Calculated properties

Task: estimate the DFT-PBEsol result for Sc₂MoO₆ (P4₂/mnm).
Answer: change of the gap with temperature near 300 K at a fixed lattice -0.392 meV/K, electronic permittivity in PBEsol 6.20, static permittivity in PBEsol 55.8 and mean energy of the polar phonons in PBEsol 77 meV